- clean molybdenum (110) surface, tricarbonyl(cycloheptatriene)molybdenum adsorbed on a full inhibitor layer of trimethoxy(propyl)silane (bound by Si(nPr)(OMe)3 → SiC5H13O2* + CH2O* + ½ H2; 2.0 per nm²), 1.54 nm² supercell: transition-state theory on optB88-vdW//r2SCAN+rVV10 (remark: not checked against measurements; it binds more strongly between the inhibitors; with estimated vibrations) activation energy for molecular desorption from the Arrhenius equation at 250 °C 0.82 eV, log10(k_des/s⁻¹) for molecular desorption at 150 °C 8.1, log10(k_des/s⁻¹) for molecular desorption at 250 °C 10.0, log10(k_des/s⁻¹) for molecular desorption at 350 °C 11.3
- amorphous Si3N4, surface groups: 4.3 NH2/nm² + 4.3 NH/nm², AlCl3 adsorbed, 1.16 nm² supercell: transition-state theory on optB88-vdW//r2SCAN+rVV10 (remark: not checked against measurements; one patch of a glass that a learned potential made; the slab has a lower form) activation energy for molecular desorption from the Arrhenius equation at 250 °C 2.38 eV, log10(k_des/s⁻¹) for molecular desorption at 150 °C -11.3, log10(k_des/s⁻¹) for molecular desorption at 250 °C -5.9, log10(k_des/s⁻¹) for molecular desorption at 350 °C -2.2, log10(k_des/s⁻¹) for molecular desorption at 450 °C 0.4
- amorphous SiO2 film surface with an areal OH density of 4.1/nm², butyltrihydroxysilane adsorbed, 1.45 nm² supercell: transition-state theory on optB88-vdW//r2SCAN+rVV10 (remark: not checked against measurements; one patch of a glass that a learned potential made; the slab has a lower form) activation energy for molecular desorption from the Arrhenius equation at 250 °C 1.49 eV, log10(k_des/s⁻¹) for molecular desorption at 150 °C 2.5, log10(k_des/s⁻¹) for molecular desorption at 250 °C 5.9, log10(k_des/s⁻¹) for molecular desorption at 350 °C 8.2, log10(k_des/s⁻¹) for molecular desorption at 450 °C 9.8
- amorphous Al2O3 film surface with an areal OH density of 7.2/nm², pyridine adsorbed, 1.11 nm² supercell: transition-state theory on HSE06-D3(BJ)//r2SCAN+rVV10 (remark: not checked against measurements; includes a surface proton's move; one patch of a glass that a learned potential made; the slab has a lower form) activation energy for molecular desorption from the Arrhenius equation at 250 °C 1.32 eV, log10(k_des/s⁻¹) for molecular desorption at 150 °C 1.3, log10(k_des/s⁻¹) for molecular desorption at 250 °C 4.3, log10(k_des/s⁻¹) for molecular desorption at 350 °C 6.4, log10(k_des/s⁻¹) for molecular desorption at 450 °C 7.8